(010)-oriented SnLa<sub>2</sub>O<sub>5</sub> surface [Pbam], t<sub>film</sub> = 9.7 Å by HISS → E<sub>vac</sub> − E<sub>VBM</sub> 5.70 eV
Al<sub>3</sub>In<sub>3</sub>P<sub>5</sub>Sb [Pm], Fe<sub>Al</sub> (site 3 of 3), 1 of 6 replaced by DFT-PBEsol (remark: doubtful: the moment doesn't fit the electron count, so bands are partly filled on this k-mesh) → calculated E<sub>gap</sub> (HOMO-LUMO) 0.000 eV
(001)-oriented VSi<sub>2</sub>O<sub>6</sub> surface [C2/c], t<sub>film</sub> = 7.5 Å by DFT-r2SCAN → surface energy 1.72 J m-2
AlInP<sub>2</sub> [I-42d], Zn<sub>In</sub>, 1 of 8 replaced by DFT-PBEsol → energy of substitution 0.82 eV
Zr2WGe2 [P4/mbm], (100) surface, 10.2 Å film by DFT-HSE06 → calculated band gap 0.00 eV
MoNiB2 [P21/m] by mBEEF → DOS within ~0.2 eV of E<sub>F</sub> 0.248 states/eV per atom
(010)-oriented Bi<sub>2</sub>CaO<sub>4</sub> surface [Fdd2], t<sub>film</sub> = 14.9 Å by DFT-PBEsol → E<sub>vac</sub> − E<sub>VBM</sub> 4.72 eV
Cu2ZnSnS4 [I-4] by BLYP → calculated E<sub>gap</sub> (HOMO-LUMO) 0.040 eV
BiCa<sub>2</sub>SbO<sub>6</sub> [R3], neutral Ca<sub>Sb</sub>, cell size N<sub>atoms</sub> = 40 by DFT-r2SCAN → cell spin magnetic moment 3 μB, largest atomic spin magnetic moment 0.318 μB
YRhF6 [R-3, no. 148], lead dopant on a rhodium site, site fraction 1/4 by r2SCAN0 (remark: doubtful) → calculated largest E<sub>g</sub> near the Fermi energy 2.247 eV
RuMoNb<sub>6</sub> [I4/mmm], Ir<sub>Ru</sub>, 1 of 4 replaced by OFR2 → DOS within ~0.4 eV of E<sub>F</sub> 0.720 states/eV per atom
corundum-type In<sub>2</sub>S<sub>3</sub>, Te<sub>S</sub>, 1 of 24 replaced by DFT-PBEsol → energy of substitution 1.10 eV
NbS [P3m1], Mn<sub>Nb</sub>, 1 of 18 replaced by DFT-r2SCAN → energy of substitution 0.37 eV
Sr2Zn4Ga3Ge [C222], neutral Ge-on-Ga antisite (4-fold site), 30-atom cell, from the pure elements by DFT-HSE06 (remark: doubtful: it includes the strain energy of another functional's geometry) → energy of formation 0.08 eV
AlGaNP [Cm], S<sub>P</sub> (site 2 of 3), 1 of 9 replaced by DFT (LDA) (remark: doubtful: it includes the strain energy of another functional's geometry) → energy of substitution -0.67 eV
GaZn<sub>2</sub>Ti<sub>3</sub> [P4/mmm] by SevenNet-l3i5 (machine-learned potential) → atomic volume 15.5 Å³ per atom
Cd<sub>2</sub>MgCl<sub>6</sub> [C2/m], ultrathin sheet, number of layers: 3 by rVV10 → E<sub>vac</sub> − E<sub>CBM</sub> 4.46 eV
NiV<sub>12</sub>Si<sub>3</sub> [Pmmm] by DFT-r2SCAN → DOS within ~0.4 eV of E<sub>F</sub> 1.118 states/eV per atom
Ga<sub>7</sub>P<sub>3</sub>As<sub>4</sub> [Imm2] by DFT-r2SCAN → lattice parameter a 3.941 Å, unit cell dimension b 3.941 Å, unit-cell parameter c 39.01 Å
PdCoY<sub>4</sub> [C2/c] by DFT-PBEsol → DOS within ~0.4 eV of E<sub>F</sub> 1.129 states/eV per atom
TiSc<sub>2</sub>O<sub>5</sub> [Cmc2<sub>1</sub>] by DFT-PBEsol → calculated largest E<sub>g</sub> near the Fermi energy 3.292 eV, calculated E<sub>gap</sub> (HOMO-LUMO) 3.292 eV
Rh2AgSe4 [I41/amd], Te substituting for Se, 1 in 16 by r2SCAN+SOC (remark: doubtful: it includes the strain energy of another functional's geometry) → energy of substitution 0.19 eV
(11-20)-oriented LaRbSe<sub>2</sub> surface [R-3m], t<sub>film</sub> = 8.8 Å by DFT-HSE06 → calculated band gap 3.06 eV
wurtzite MgSe [P63mc], Pt substituting for Mg, 1 in 24 by DD-r2SCANH → calculated largest E<sub>g</sub> near the Fermi energy 2.411 eV, calculated E<sub>gap</sub> (HOMO-LUMO) 2.411 eV, cell spin magnetic moment 2 μB, largest atomic spin magnetic moment 1.094 μB [experimental value: undoped MgSe (zinc blende, F-43m): band gap 4.05 eV (300 K)]
In2Al4As3Sb3 [P1], Sn substituting for As (next to 3 Al and 1 In), 1 in 6 by mBEEF (remark: doubtful: it includes the strain energy of another functional's geometry) → energy of substitution 1.71 eV
(11-20)-oriented PtZnLa<sub>2</sub>O<sub>6</sub> surface [R-3], t<sub>film</sub> = 8.5 Å by DFT-HSE06 → mean nearest-neighbour distance 2.055 Å, film thickness t from the outermost nuclear positions 7.684 Å, closest atom–atom distance 1.923 Å
Bi<sub>2</sub>GaAlS<sub>4</sub> [C2/m] by DFT-r2SCAN (remark: doubtful: it includes the strain energy of another functional's geometry) → formation enthalpy -0.69 eV/atom
(001)-oriented PtHfGe surface [Pnma], t<sub>film</sub> = 7.6 Å by DFT-HSE06 → surface energy 2.20 J m-2
Al<sub>2</sub>ZnSiAs<sub>4</sub> [I-42m] by SevenNet-0+D3(BJ) (machine-learned potential) → G<sub>H</sub> 26.25 GPa, modulus of elasticity (Hill average) 69.98 GPa, single-crystal elastic constant C11 93.99 GPa, single-crystal elastic constant C12 58.99 GPa, single-crystal elastic constant C13 57.51 GPa, single-crystal elastic constant C33 91.70 GPa
HfZr4TiN6 [P3m1], Mo substituting for Zr (site 1 of 4), 1 in 16 by HISS → DOS within ~0.4 eV of E<sub>F</sub> 0.263 states/eV per atom
SrPd2GaSi [P4/nmm] by DFT-PBEsol → DOS within ~0.4 eV of E<sub>F</sub> 0.552 states/eV per atom
(100)-oriented Ga<sub>2</sub>In<sub>3</sub>As<sub>3</sub>Sb<sub>2</sub> surface [Imm2], t<sub>film</sub> = 6.5 Å by HISS → calculated min. direct gap 1.034 eV